Calculated properties

Task: estimate the r2SCAN+rVV10 result for tetragonal (P42/nmc) Hf0.5Zr0.5O2 with uncompensated O vacancies on 3.12% of the O sites (epitaxially strained to the (111) plane of the polar phase at 0% biaxial strain, in its own lowest-energy orientation, single Hf16Zr16O62 SQS).
Answer: effective coordination number of Hf 6.5, average first-shell bond length of Hf 2.135 Å, effective coordination number of Zr 6.4, average first-shell bond length of Zr 2.157 Å, effective coordination number of O 3.3 and average first-shell bond length of O 2.145 Å

Q: What does r2SCAN+rVV10 give for monoclinic (P21/c) Hf0.75Zr0.25O2 with uncompensated vacancies on 3.12% of the O sites (stress-free, one quasi-random Hf24Zr8O62 cell)?
A: The effective coordination number of Hf is 6.7, the average first-shell bond length of Hf is 2.127 Å, the effective coordination number of Zr is 6.0, the average first-shell bond length of Zr is 2.135 Å, the effective coordination number of O is 3.4 and the average first-shell bond length of O is 2.129 Å.

Task: estimate the r2SCAN+rVV10 result for wurtzite Al0.67Sc0.33N with Zn on 2.08% of the cation sites and Hf on 2.08% of the cation sites (stress-free, one quasi-random Al30Sc16HfZnN48 cell).
Answer: effective coordination number of Hf 4.1, average first-shell bond length of Hf 2.070 Å, effective coordination number of N 3.8 and average first-shell bond length of N 1.951 Å

Q: What does r2SCAN+rVV10 give for perovskite SrTiO3 with 1 Hf for Ti in 4 formula units ((001) film clamped to the lattice of SrMoO3, space group P1) (remark: not checked against measurements; for one orientation of the dopants)?
A: The effective coordination number of Hf is 6, the maximum atomic displacement of Hf relative to its ideal position is 0.04 Å, the average bond length d_av of Ti is 1.950 Å, the min. Ti bond length is 1.865 Å, the effective coordination number of Ti is 5.7 and the maximum atomic displacement of Ti relative to its ideal position is 0.14 Å.

Q: What does r2SCAN+rVV10 give for Hf0.5Zr0.5O2 in the polar orthorhombic Pca2_1 phase ((011) film, biaxial strain ε = -3%, one quasi-random cation arrangement in a Hf16Zr16O64 cell)?
A: The effective coordination number of Hf is 6.8, the average first-shell bond length of Hf is 2.113 Å, the effective coordination number of Zr is 6.8, the average first-shell bond length of Zr is 2.126 Å, the effective coordination number of O is 3.4 and the average first-shell bond length of O is 2.118 Å.

Task: estimate the r2SCAN+rVV10 result for non-polar orthorhombic (Pbcn) HfO2 (clamped to the polar phase's (111) plane at +3% biaxial strain, in its own lowest orientation).
Answer: effective coordination number of Hf 5.8, average first-shell bond length of Hf 2.086 Å, effective coordination number of O 2.9 and average first-shell bond length of O 2.086 Å

Q: What does r2SCAN+rVV10 give for a TiO2/HfO2 superlattice (rutile phase, (001) stacking) ((m, n) = (5, 1) cation layers, stress σ = 0, space group C2/m) (remark: not checked against measurements; the rutile cell can't hold a distortion that may lower it)?
A: The effective coordination number of Hf is 6, the maximum atomic displacement of Hf relative to its ideal position is 0.00 Å and the maximum atomic displacement of O relative to its ideal position is 0.11 Å.

Q: What does r2SCAN+rVV10 give for Zn-Hf co-doped wurtzite Al0.75Sc0.25N with 2.08% Zn and 2.08% Hf on the cation sites (0 GPa, Al34Sc12HfZnN48 quasirandom supercell, single configuration)?
A: The effective coordination number of Hf is 4.0, the average first-shell bond length of Hf is 2.053 Å, the effective coordination number of N is 3.8 and the average first-shell bond length of N is 1.934 Å.